Computed values

formula; space group; method; result
As16GaIn13LiMgMn; P1; r2SCAN+rVV10; compression modulus 59 GPa
CdTe3; P-3m1; r2SCAN+rVV10; ΔHf -0.01 eV atom⁻¹